{"compound": "gas-phase reaction AlI3 + H2S → AlI2(SH) + HI", "method": "transition-state theory on PBE0-D3(BJ)", "remark": "not checked against measurements; the saddle lies below the separated products; the barrier from the reactants' complex may be much higher", "log10(k′/s⁻¹), with k′ the pseudo-first-order rate constant at 100 Pa co-reactant and 200 °C": 2.3, "log10(k′/s⁻¹), with k′ the pseudo-first-order rate constant at 100 Pa co-reactant and 300 °C": 2.4, "log10(k′/s⁻¹), with k′ the pseudo-first-order rate constant at 100 Pa co-reactant and 400 °C": 2.5}
{"compound": "gas-phase reaction Ga(NEtMe)3 + HF → GaF(NEtMe)2 + HNEtMe", "method": "transition-state theory on ωB97M(2)//PBE0-D3(BJ)", "remark": "not checked against measurements; the reactants first form a complex; the barrier from the reactants' complex may be much higher; at the collision or kT/h limit", "log10(k′/s⁻¹), with k′ the pseudo-first-order rate constant at 100 Pa co-reactant and 200 °C": 6.9}
{"compound": "the gas-phase reaction SeCl2 + H2O → SeCl(OH) + HCl", "method": "transition-state theory on ωB97M-V//PBE0-D3(BJ)", "remark": "not checked against measurements; the barrier from the reactants' complex may be much higher", "log10(k′/s⁻¹), with k′ the pseudo-first-order rate constant at 100 Pa co-reactant and 200 °C": -7.1, "log10(k′/s⁻¹), with k′ the pseudo-first-order rate constant at 100 Pa co-reactant and 300 °C": -5.4, "log10(k′/s⁻¹), with k′ the pseudo-first-order rate constant at 100 Pa co-reactant and 400 °C": -4.3}
{"compound": "gas-phase reaction TeBr2 + NH3 → TeBr(NH2) + HBr", "method": "transition-state theory on r2SCAN-D4//PBE0-D3(BJ)", "remark": "not checked against measurements; the barrier from the reactants' complex may be much higher", "log10(k′/s⁻¹), with k′ the pseudo-first-order rate constant at 100 Pa co-reactant and 200 °C": -7.9, "log10(k′/s⁻¹), with k′ the pseudo-first-order rate constant at 100 Pa co-reactant and 300 °C": -6.1, "log10(k′/s⁻¹), with k′ the pseudo-first-order rate constant at 100 Pa co-reactant and 400 °C": -4.8}